Computed values

Formula & Symmetry & Case & Theory & Remark & Result & measured \\
\hline
GaMg4Re & F-43m & - & PBEsol & - & DOS near E_F (about ±0.2 eV) 0.938 states/eV per atom & - \\
CrN3RuZr & I4mm & in the unit cell of HfZrCrN3 & PBE & doubtful & DOS near E_F (about ±0.2 eV) 0.530 states/eV per atom & - \\
WReSe2Te2 & P3m1 & - & rVV10 & - & DOS near E_F (about ±0.2 eV) 0.551 states/eV per atom; spin polarization P close to the Fermi level 37.91 %; largest atomic spin magnetic moment 0.495 Bohr magnetons & - \\
C2NbSi & P63mc & - & PBEsol & - & DOS near E_F (about ±0.2 eV) 0.421 states/eV per atom & - \\
GeSiTa & Fdd2 & +0.5% [100] uniaxial strain & PBEsol & - & DOS near E_F (about ±0.2 eV) 0.346 states/eV per atom; strain energy E_s 0.390 meV/atom; tension-positive uniaxial stress 1.605 GPa & - \\
NiAs-type cobalt(II) sulfide & - & - & LDA & - & DOS near E_F (about ±0.2 eV) 0.767 states/eV per atom; Fermi-surface average of v_F 3.107 10⁵ m/s & - \\
CoFePt3Ni3 & P-4m2 & - & PBE & - & DOS near E_F (about ±0.2 eV) 1.149 states/eV per atom; spin polarization P close to the Fermi level -67.84 %; largest atomic spin magnetic moment 3.030 Bohr magnetons & - \\
Li2CuBi & Fm-3m & at 8 GPa & PBEsol & - & DOS near E_F (about ±0.2 eV) 0.302 states/eV per atom; Fermi-surface average of v_F 7.893 10⁵ m/s & - \\
cubic SrRuO3 & Pm-3m & - & RPBE & - & DOS near E_F (about ±0.2 eV) 0.428 states/eV per atom; spin polarization P close to the Fermi level -4.77 %; largest atomic spin magnetic moment 1.267 Bohr magnetons & SrRuO3 (perovskite, Pnma): ordered moment = 1.4 μB (for Ru, neutron diffraction) \\
CoFeNi & P2/m & - & PBEsol & - & DOS near E_F (about ±0.2 eV) 0.811 states/eV per atom; spin polarization P close to the Fermi level -62.45 %; largest atomic spin magnetic moment 2.681 Bohr magnetons & - \\
C3NZr4 & R-3m & +1.6% equibiaxial strain in (10-10) & WC & - & DOS near E_F (about ±0.2 eV) 0.174 states/eV per atom & - \\
TiW & Cmmm & - & PBE & - & DOS near E_F (about ±0.2 eV) 1.400 states/eV per atom; Fermi-surface average of v_F 4.047 10⁵ m/s & - \\
SnSeTe & - & sheet & LDA & - & DOS near E_F (about ±0.2 eV) 0.624 states/eV per atom & - \\
CGeSiSn & P3m1 & at p = 3 GPa & PBE & - & DOS near E_F (about ±0.2 eV) 0.181 states/eV per atom & - \\
MoN2Zr & P-3m1 & -4.5% equibiaxial strain in (0001), other strain components zero & PBE & - & DOS near E_F (about ±0.2 eV) 0.262 states/eV per atom; strain energy E_s 97.52 meV/atom; ⟨σ_∥⟩ (tension positive) -34.48 GPa & - \\
AlAuLu2Se5 & P3m1 & - & LDA & - & DOS near E_F (about ±0.2 eV) 0.166 states/eV per atom & - \\